Simulation summary

orthorhombic TiVB3 (titanium vanadium boride) (Cmcm), (170) facet by r2SCAN meta-GGA → work function 4.62 eV
hexagonal intermetallic Pd2Sn3 (P6_3/mmc), (20-21) facet by r2SCAN meta-GGA → work function 4.44 eV
tetragonal EuPt2Si2 (europium platinum silicide) (I4/mmm), (102) facet by r2SCAN meta-GGA → work function 3.54 eV
monoclinic Ti19N21 (titanium nitride) (Cm), (010) facet by r2SCAN meta-GGA → work function 3.17 eV
Hf3V2Si3 (P63/mcm), (0001) surface by r2SCAN meta-GGA → work function 3.76 eV
hexagonal AlNbN2 (aluminum niobium nitride) (P6_3/mmc), (10-10) facet by r2SCAN meta-GGA → work function 3.35 eV
Sc5Bi3 (P63/mcm), (11-22) surface by r2SCAN+rVV10 → work function 3.50 eV
orthorhombic Ca3Y2Ge5 (calcium yttrium germanide) (Cmcm), (010) facet by r2SCAN meta-GGA → work function 1.93 eV
monoclinic intermetallic Ta5Ag (C2/m), (001) facet by r2SCAN meta-GGA → work function 4.01 eV
hexagonal Ta2In2C (tantalum indium carbide) (P6_3/mmc), (0001) facet by r2SCAN meta-GGA → work function 4.14 eV
Pd2CuAg (P4/mmm), (103) surface by r2SCAN+rVV10 → work function 4.87 eV
tetragonal intermetallic TiNiRh2 (P4/mmm), (111) facet by r2SCAN meta-GGA → work function 4.73 eV
NiGe2 (Cmce), (221) surface, no spin by r2SCAN meta-GGA → work function 4.66 eV
hexagonal Hf5As4 (hafnium arsenide) (P6_3/mcm), (10-11) facet by r2SCAN meta-GGA → work function 3.80 eV
tetragonal intermetallic V4RuAu2 (I4/mmm), (001) facet by r2SCAN meta-GGA → work function 4.73 eV
cubic Ni7Si (nickel silicide) (P4_332), (100) facet by r2SCAN meta-GGA → work function 4.92 eV
hexagonal Zr3V2Si3C (P6_3/mcm), (10-10) facet by r2SCAN meta-GGA → work function 4.91 eV
hexagonal TaWC2 (tantalum tungsten carbide) (P6_3/mmc), (10-10) facet by r2SCAN meta-GGA → work function 4.18 eV
orthorhombic intermetallic Hf2Cu2Ga3 (Cmcm), (150) facet by r2SCAN meta-GGA → work function 4.40 eV
orthorhombic La3Si (lanthanum silicide) (Cmcm), (111) facet by r2SCAN meta-GGA → work function 3.14 eV
trigonal MgScTa2N4 (magnesium scandium tantalum nitride) (P-3m1), (10-10) facet by r2SCAN meta-GGA → work function 3.36 eV
hexagonal BiHf3N2 (bismuth hafnium nitride) (P6_3/mmc), (0001) facet by r2SCAN meta-GGA → work function 4.52 eV
Mg12Cu2Zn7 (P-3), (0001) surface by r2SCAN meta-GGA → work function 3.97 eV
orthorhombic Zr3As (zirconium arsenide) (Cmcm), (112) facet by r2SCAN meta-GGA → work function 3.77 eV